{"formula": "B2 CuPd", "sg": "Pm-3m", "xc": "rSCAN", "mean density of states in a window of roughly ±0.2 eV centred on EF [states/eV per atom]": 0.837, "mean Fermi velocity ⟨vF⟩ [10⁵ m/s]": 3.419}
{"formula": "W3SSe5", "sg": "P3m1", "case": "on the lattice of Zr3SSe5", "xc": "EV93", "mean density of states in a window of roughly ±0.2 eV centred on EF [states/eV per atom]": 0.648}
{"formula": "copper niobium antimonide CuNb2Sb3", "sg": "P-4m2", "xc": "WC", "mean density of states in a window of roughly ±0.2 eV centred on EF [states/eV per atom]": 0.594}
{"formula": "Sc-Ti-Ir compound Sc2Ti3Ir", "sg": "R-3m", "xc": "LDA (VWN)", "mean density of states in a window of roughly ±0.2 eV centred on EF [states/eV per atom]": 2.264, "spin polarisation in the vicinity of the Fermi level [%]": 2.42, "largest on-site spin moment [μB]": 0.200}
{"formula": "calcium lutetium tungsten oxide Ca2LuWO6", "sg": "C2/m", "case": "on the lattice of Sr2LuWO6", "xc": "HSE06 hybrid DFT", "remark": "doubtful: the cells may be in different spin or electronic states, so their differences needn't come from the stated change", "mean density of states in a window of roughly ±0.2 eV centred on EF [states/eV per atom]": 0.268}
{"formula": "YbPdAu4", "sg": "F-43m", "xc": "optB88-vdW", "remark": "doubtful", "mean density of states in a window of roughly ±0.2 eV centred on EF [states/eV per atom]": 0.220}
{"formula": "Mo3W5", "sg": "Pmm2", "xc": "HSE06 hybrid DFT", "mean density of states in a window of roughly ±0.2 eV centred on EF [states/eV per atom]": 0.315}
{"formula": "Mg2Sr2SiGe", "sg": "P4mm", "xc": "WC", "mean density of states in a window of roughly ±0.2 eV centred on EF [states/eV per atom]": 0.102}